La substituting for Ba (site 1 of 2) in BaAlGe in P63/mmc (1 in 16) was studied in r²SCAN, where its near-Fermi-level density of states (DOS, window half-width ≈ 0.4 eV) equals 0.436 states/eV per atom.
Within r²SCAN, MgHf2In in P4/mmm is found to have a near-Fermi-level density of states (DOS, window half-width ≈ 0.4 eV) of 0.756 states/eV per atom.